First-principles data

tetragonal Ag2MgGeSe4 [I-4, #82]; r2SCANh; formation enthalpy: -0.59 eV/atom
monoclinic titanium niobium nitride Ti4NbN4 [C2/m, #12]; r2SCAN; formation enthalpy: -1.63 eV/atom
cubic lanthanum tin oxide La3SnO [Pm-3m, #221]; r2SCAN+rVV10; formation enthalpy: -1.73 eV/atom
monoclinic Ag5Au4Zn2 intermetallic [P2/m, #10]; r2SCAN; formation enthalpy: -0.10 eV/atom